First-principles data

| compound | space group | system | functional | remark | result |
|---|---|---|---|---|---|
| Zr2CN | P4/mmm | - | rev-vdW-DF2 | - | D(E) averaged from about 0.4 eV below to about 0.4 eV above E$_{F}$ 0.253 states/eV per atom; excess enthalpy over a mechanical mixture of Fm$\bar{3}$m ZrN and Fm$\bar{3}$m ZrC -46.27 meV atom⁻¹ |
| CuBiOTe | P4/nmm | Zn substituting for Cu, 1 in 8 | PBEsol | - | D(E) averaged from about 0.4 eV below to about 0.4 eV above E$_{F}$ 0.134 states/eV per atom |
| C$_{5}$GeSi$_{5}$Sn | P3m1, no. 156 | neutral H at an interstitial site, simulation box of 36 atoms | PBEsol | doubtful: the cells may differ in a second way, such as a distortion that only some of them made, so their differences needn't come from the stated change | D(E) averaged from about 0.4 eV below to about 0.4 eV above E$_{F}$ 0.078 states/eV per atom |
| RuNiAl4 | R-3m | - | LDA (VWN) | - | D(E) averaged from about 0.4 eV below to about 0.4 eV above E$_{F}$ 0.493 states/eV per atom |
| ordered Hf$_{0.5}$Ti$_{2.5}$WC$_{4}$ | C2/m, no. 12 | neutral vacancy on the W sublattice, simulation box of 32 atoms | PBE | - | D(E) averaged from about 0.4 eV below to about 0.4 eV above E$_{F}$ 0.259 states/eV per atom |
| GeTiY | P4/nmm, no. 129 | neutral interstitial Y, simulation box of 24 atoms | r2SCAN | - | D(E) averaged from about 0.4 eV below to about 0.4 eV above E$_{F}$ 0.812 states/eV per atom |
| FeCo7 | P4/mmm | - | PBE | - | D(E) averaged from about 0.4 eV below to about 0.4 eV above E$_{F}$ 1.106 states/eV per atom; spin polarisation of the electronic states near the Fermi level -53.06 %; highest spin magnetic moment among all atomic sites 2.571 μB |
| Hf2TiNbN4 | Pmn21 | Na substituting for Hf (site 2 of 2), 25% Na | PBE | - | D(E) averaged from about 0.4 eV below to about 0.4 eV above E$_{F}$ 0.277 states/eV per atom |
| In$_{8}$La$_{3}$Pb | Pmmm, no. 47 | - | PBEsol | doubtful | D(E) averaged from about 0.4 eV below to about 0.4 eV above E$_{F}$ 0.421 states/eV per atom |
| NbSi$_{4}$Ti | Amm2, no. 38 | Ge incorporated on the Si sublattice (site 4 of 4), doped with 25% germanium | rVV10 | - | D(E) averaged from about 0.4 eV below to about 0.4 eV above E$_{F}$ 0.423 states/eV per atom |
| TaNbC2 | R-3m | neutral Ta vacancy, 28-atom cell | SCAN | - | D(E) averaged from about 0.4 eV below to about 0.4 eV above E$_{F}$ 0.271 states/eV per atom |
| Co$_{4}$NiSi$_{10}$ | R$\bar{3}$m, no. 166 | - | LDA | - | D(E) averaged from about 0.4 eV below to about 0.4 eV above E$_{F}$ 0.272 states/eV per atom |